First-principles data

Formula & System & Method & Remark & ¹⁷O quadrupole coupling constant (C_Q) [MHz] & Quadrupole asymmetry parameter η \\
\hline
a-InGaZnO₄ & O atom (bonded to 2 Ga and 1 Zn; 3.44 Å from the defect) at an O vacancy (charge +2; the missing O was bonded to 2 Ga and 1 Zn; nearest metals Ga at 2.3 Å, Zn at 2.6 Å, Ga at 3.0 Å, Ga at 3.4 Å and Zn at 3.4 Å) & r²SCAN & such values missed their lab check; a learned potential made the glass & 6.03 & 0.18 \\